First-principles data

[MACE-MPA-0 (machine-learned potential)] CsTlTaCl6 (P3m1, trigonal), biaxial ε∥ = -3%, (0001) plane (remark: doubtful: it relaxed to a cell whose proportions differ from the given one's by over 8%): energy relative to the unstrained cell = 6.981 meV/atom, mean in-plane stress, positive in tension = -1.143 GPa
[MACE-MPA-0+D3(BJ) (machine-learned potential)] ZnSc4As4S (R3m, rhombohedral), uniaxially strained by -1.5% along [11-20]: energy relative to the unstrained cell = 0.070 meV/atom, uniaxial stress, positive in tension = -0.264 GPa
[PET-MAD-S 1.6 (machine-learned potential)] Li2ZnTi3O8 (P213), +1.6% biaxial strain in the (001) plane: energy relative to the unstrained cell = 2.761 meV/atom, mean in-plane stress, positive in tension = 2.610 GPa
[Stillinger-Weber (force field)] CdZn4Se3Te2 (Cm), +1.6% biaxial strain in the (001) plane, other dimensions held: energy relative to the unstrained cell = 6.330 meV/atom, mean in-plane stress, positive in tension = 2.344 GPa
[DFT (r2SCAN)] LiYTi2O6 (R3, rhombohedral), uniaxially strained by +1% along [11-20]: energy relative to the unstrained cell = 0.581 meV/atom, uniaxial stress, positive in tension = 1.628 GPa
[DFT (r2SCAN)] As5P, sheet, +3% biaxial strain in its plane (remark: doubtful: it relaxed to a cell whose proportions differ from the given one's by over 8%): energy relative to the unstrained cell = 15.18 meV/atom, mean in-plane stress, positive in tension = 1.778 N/m
[r²SCAN+D3(BJ)] HfSe3 (hafnium triselenide) (P21/m, monoclinic), uniaxially strained by -1.5% along [010]: energy relative to the unstrained cell = 2.353 meV/atom, uniaxial stress, positive in tension = -2.098 GPa
[DFT (PBEsol)] In7P2As3Sb2 (R3m, rhombohedral), uniaxially strained by +1% along [0001]: energy relative to the unstrained cell = 0.749 meV/atom, uniaxial stress, positive in tension = 0.838 GPa